Within DFT (r2SCAN), ordered inverse spinel Ga2MgO4 (P4_122, tetragonal) is found to have a formation energy of -2.4 eV per atom.